Calculated properties

Crystal & Space group & System & Method & Remark & Result \\
\hline
ordered CaSe$_{0.8}$Te$_{0.2}$ & I4/m, no. 87 & - & DFT (r2SCAN) & - & directionally averaged hole effective mass (harmonic mean) 0.421 m_0 \\
Th5Pb3 & P63/mcm & Y substituting for Th (8-fold site), 1 in 20 & DFT (r2SCAN) & - & density of states N(E) averaged over approximately E$_{F}$ ± 0.4 eV 0.797 states/eV per atom \\
Zr$_{3}$GeO$_{8}$ & I$\bar{4}$2m, no. 121 & Cd on the Ge site, 1 in 4 & DFT-PBEsol & - & calculated largest gap near E$_{F}$ 3.830 eV; calculated energy gap between occupied and unoccupied states 0.000 eV \\
Hf$_{6}$Al$_{2}$N & Fm$\bar{3}$m, no. 225 & - & r²SCAN+SOC & doubtful: it includes the strain energy of another functional's geometry & heat of formation -0.6 eV atom⁻¹ \\
La$_{4}$Ga$_{2}$Al & R$\bar{3}$m, no. 166 & (10$\bar{1}$1) slab, 13.3 Å film & r²SCAN+D3(BJ) & - & work function φ 2.6 eV \\
rock-salt ThC & Fm$\bar{3}$m, no. 225 & P on the C site, 1 in 16 & SevenNet-0 (machine-learned potential) & - & ΔE$_{sub}$ -2.1 eV \\
IrZn$_{8}$ & I4/mmm, no. 139 & (100) slab, 16.3 Å film & DFT (r2SCAN) & - & mean NN distance 2.635 Å; slab thickness d between the centres of the outermost atoms 14.99 Å; minimum distance between any two atoms 2.573 Å \\
Pd$_{2}$ZnIn & Fm$\bar{3}$m, no. 225 & (110) slab, 6.7 Å film & DFT (LDA) & - & work function φ 4.9 eV \\
AgPtCuAl$_{5}$ & Cmcm, no. 63 & - & DFT-PBEsol & - & average volume per atom 15 Å3/atom \\
Ta$_{2}$Pd$_{9}$Ni & P4/mmm, no. 123 & neutral vacancy on the Ni sublattice, 48-atom cell, from the pure elements & DFT-PBEsol & - & ΔE$_{f}$ 0.6 eV \\
WVS₄ & #164 & vanadium-site Cr (Cr(V)), substituted fraction x = 1/6 & MS-PBEl & - & density of states N(E) averaged over approximately E$_{F}$ ± 0.4 eV 0.180 states/eV per atom; spin polarization near E$_{F}$ -59.47 %; net spin magnetic moment per cell 4.855 μ_B; largest single-site spin moment (m$_{max}$) 1.976 μ_B \\
TaMn5Al4 & P4/mmm & Re substituting for Mn (site 2 of 3), 1 in 20 & DFT-PBEsol & - & ΔE$_{sub}$ 0.3 eV \\